formula & system & functional & remark & common logarithm of the fraction of sites occupied by the intact molecule at equilibrium at 250 °C, disregarding reactions \\
\hline
amorphous Al$_{2}$O$_{3}$ surface bearing 7.2 OH groups per nm² & bis(tert-butylimido)bis(dimethylamido)molybdenum adsorbed on a full inhibitor layer of (dimethylamino)trimethylsilane (bound by SiMe3(NMe2) + H* → SiC3H9* + C2H7N; 2.7 per nm²), less one molecule per cell,, 1.11 nm² cell, gas at 10 Pa & transition-state theory on HSE06-D3(BJ)//r2SCAN+rVV10 & not checked against measurements; crowded by its periodic images; one patch of a glass that a learned potential made; the slab has a lower form; with estimated vibrations & -4.9 \\